1. SeS2 (space group C2), under uniaxial strain of +1.5% in the [010] direction, other dimensions fixed: MACE-MPA-0+D3(BJ) (machine-learned potential) (remark: doubtful: it relaxed to a cell whose proportions differ from the given one's by over 8%) strain energy per atom 0.226 meV/atom, applied uniaxial stress (σ > 0 for tension) 0.172 GPa